Computed values

Crystal & Space group & System & measured & Theory & Remark & Result \\
\hline
ordered Al0.25In0.75P & Cm & - & - & r2SCAN & - & bulk modulus 73 GPa \\
half-Heusler ZrIrSb & - & -2.4% biaxial strain parallel to (001) & - & PET-OMat-S+D3(BJ) (machine-learned potential) & - & volume 20.2 Å³/atom \\
Si3C & P3m1 & at a pressure of 5 GPa & - & GAM & - & density of states within about 0.2 eV of the Fermi level 0.198 states/eV per atom; mean Fermi velocity 5.165 10⁵ m/s; Drude plasma energy (mean over directions) 3.255 eV; Drude plasma energy (in the basal plane) 3.620 eV; Drude plasma energy (along c) 2.361 eV; resistivity times mean free path, ρλ (mean over directions) 25.93 10⁻¹⁶ Ω m² \\
LuScV2O8 & I-4 & - & - & r2SCAN & - & formation energy -3.17 eV/atom \\
MnZnSe2 & R-3m & - & - & PBEsol & not the ground state & lowest optical phonon at the zone centre (negative if imaginary) 56.41 cm⁻¹ \\
Sc2SbAsO6 & R3m & -0.8% biaxial strain parallel to (10-10) & - & PBEsol & without LO-TO splitting & highest zone-center phonon 749 cm-1 \\
CsGaAsH & P3m1 & - & - & HSE06 & - & volume 24.8 Å³/atom \\
NbN & R3m & - & NbN (phase not stated): band gap 0 eV (a metal, no gap) & HSE06 & - & theoretical band gap 0.00 eV \\